Computed values

Crystal  Symmetry  System  Method  Calculated gap at face [eV]
(010) BaMo2(P2O7)2 surface  C2/c  top layer 2 O (out of 6 O), then half a plane of Ba, 2 P, 4 O (out of 6 O) and 2 O  r²SCAN+U  1.92
Na3NiH5 (sodium nickel hydride)  Cmcm  (111) slab, top layer Na, then Na  DFT-r2SCAN  0.58